Computed values

Ba6PtIn2O (Fm-3m); DFT (r2SCAN); unscreened free-carrier plasma energy ħω_p: 2.07 eV; lowest plasmon excitation energy: 8.55 eV; opaque-surface solar absorptance α_sol: 57 %; T_vis of a 10 nm film: 52 %; interband ε2 averaged over 800–2500 nm: 19
YRhGa (Pnma); DFT (r2SCAN); unscreened free-carrier plasma energy ħω_p: 3.74 eV; smallest eigenvalue of the unscreened plasma frequency tensor: 1.97 eV; lowest plasmon excitation energy: 14.21 eV; quasi-static Q_LSPR (−ε1/ε2) at 633 nm: 0.04; opaque-surface solar absorptance α_sol: 40 %; T_vis of a 10 nm film: 27 %
SrCu2Al2 (I4/mmm); DFT (r2SCAN); unscreened free-carrier plasma energy ħω_p: 6.11 eV; smallest eigenvalue of the unscreened plasma frequency tensor: 4.86 eV; lowest plasmon excitation energy: 12.67 eV; quasi-static Q_LSPR (−ε1/ε2) at 633 nm: 0.97; opaque-surface solar absorptance α_sol: 30 %; T_vis of a 10 nm film: 32 %
HfTa5Mo4 (P4/mmm); DFT (r2SCAN); unscreened free-carrier plasma energy ħω_p: 5.73 eV; smallest eigenvalue of the unscreened plasma frequency tensor: 3.96 eV; lowest plasmon excitation energy: 14.52 eV; opaque-surface solar absorptance α_sol: 35 %; T_vis of a 10 nm film: 23 %; width of the hyperbolic frequency range: 0.00 eV
Rh3Zn2Si (Cmmm); DFT (r2SCAN); unscreened free-carrier plasma energy ħω_p: 5.02 eV; smallest eigenvalue of the unscreened plasma frequency tensor: 4.89 eV; lowest plasmon excitation energy: 19.67 eV; opaque-surface solar absorptance α_sol: 46 %; T_vis of a 10 nm film: 25 %; width of the hyperbolic frequency range: 0.00 eV
ScGeTe (P4/nmm); DFT (r2SCAN); unscreened free-carrier plasma energy ħω_p: 5.45 eV; smallest eigenvalue of the unscreened plasma frequency tensor: 3.56 eV; lowest plasmon excitation energy: 17.16 eV; opaque-surface solar absorptance α_sol: 44 %; T_vis of a 10 nm film: 35 %; width of the hyperbolic frequency range: 0.00 eV
Y6MgRu5 (Immm); DFT (r2SCAN); unscreened free-carrier plasma energy ħω_p: 4.14 eV; smallest eigenvalue of the unscreened plasma frequency tensor: 3.87 eV; lowest plasmon excitation energy: 11.29 eV; quasi-static Q_LSPR (−ε1/ε2) at 633 nm: 0.26; opaque-surface solar absorptance α_sol: 42 %; T_vis of a 10 nm film: 35 %
Y8GaAs3Se4 (R-3m); DFT (r2SCAN); unscreened free-carrier plasma energy ħω_p: 3.45 eV; smallest eigenvalue of the unscreened plasma frequency tensor: 3.38 eV; lowest plasmon excitation energy: 16.38 eV; opaque-surface solar absorptance α_sol: 64 %; T_vis of a 10 nm film: 61 %; width of the hyperbolic frequency range: 0.00 eV
SrRhAl5 (P4/mmm); DFT (r2SCAN); unscreened free-carrier plasma energy ħω_p: 4.79 eV; smallest eigenvalue of the unscreened plasma frequency tensor: 3.78 eV; lowest plasmon excitation energy: 14.62 eV; quasi-static Q_LSPR (−ε1/ε2) at 633 nm: 0.03; opaque-surface solar absorptance α_sol: 40 %; T_vis of a 10 nm film: 20 %
NdNiC2 (Amm2); DFT (r2SCAN); unscreened free-carrier plasma energy ħω_p: 3.16 eV; smallest eigenvalue of the unscreened plasma frequency tensor: 2.33 eV; lowest plasmon excitation energy: 15.30 eV; interband absorption onset energy: 0.42 eV; opaque-surface solar absorptance α_sol: 59 %; T_vis of a 10 nm film: 38 %
Ca4IrZn3 (Pmm2); DFT (r2SCAN); unscreened free-carrier plasma energy ħω_p: 3.53 eV; smallest eigenvalue of the unscreened plasma frequency tensor: 2.36 eV; lowest plasmon excitation energy: 10.49 eV; quasi-static Q_LSPR (−ε1/ε2) at 633 nm: 0.52; opaque-surface solar absorptance α_sol: 36 %; T_vis of a 10 nm film: 38 %
half-Heusler MgCuSb; DFT (r2SCAN); unscreened free-carrier plasma energy ħω_p: 2.20 eV; lowest plasmon excitation energy: 14.98 eV; opaque-surface solar absorptance α_sol: 57 %; T_vis of a 10 nm film: 24 %; interband ε2 averaged over 800–2500 nm: 1.5
Sc2RhAl3 (R-3m); DFT (r2SCAN); unscreened free-carrier plasma energy ħω_p: 4.29 eV; lowest plasmon excitation energy: 16.05 eV; quasi-static Q_LSPR (−ε1/ε2) at 633 nm: 0.43; opaque-surface solar absorptance α_sol: 39 %; T_vis of a 10 nm film: 34 %; width of the hyperbolic frequency range: 0.00 eV
Zr3Rh5 (Cmcm); DFT (r2SCAN); unscreened free-carrier plasma energy ħω_p: 2.78 eV; smallest eigenvalue of the unscreened plasma frequency tensor: 2.69 eV; lowest plasmon excitation energy: 10.90 eV; opaque-surface solar absorptance α_sol: 42 %; T_vis of a 10 nm film: 19 %; width of the hyperbolic frequency range: 0.00 eV
Pd2PtSb (P4/mmm); DFT (r2SCAN); unscreened free-carrier plasma energy ħω_p: 4.79 eV; smallest eigenvalue of the unscreened plasma frequency tensor: 3.95 eV; lowest plasmon excitation energy: 13.83 eV; opaque-surface solar absorptance α_sol: 42 %; T_vis of a 10 nm film: 13 %; width of the hyperbolic frequency range: 0.00 eV
La2PdAl7 (I41md); DFT (r2SCAN); unscreened free-carrier plasma energy ħω_p: 3.00 eV; smallest eigenvalue of the unscreened plasma frequency tensor: 2.39 eV; lowest plasmon excitation energy: 13.45 eV; quasi-static Q_LSPR (−ε1/ε2) at 633 nm: 0.10; opaque-surface solar absorptance α_sol: 38 %; T_vis of a 10 nm film: 19 %